* a-InGaZnO₄ cooled at a rate of 270 × 10¹² K/s, Ga atom (bonded to 5 O; 3.43 Å from the defect) at interstitial H (charge -1; as H on metal; nearest metals Ga at 1.7 Å, In at 2.3 Å, Ga at 2.5 Å, Ga at 2.6 Å and Zn at 3.1 Å): HSE06 on r²SCAN geometries (remark: such values missed their lab check; a learned potential made the glass; usually not the lowest form at this charge) ⁷¹Ga NMR quadrupolar coupling parameter C_Q 23.4 MHz